Calculated properties

At the r²SCAN+rVV10 level, one N atom on free-standing graphene with a divacancy whose 4 rim atoms are replaced by O (remark: bonds of the sheet break open) shows a ΔZPE of the barrier for passing through the sheet, from the landing site of -0.03 eV.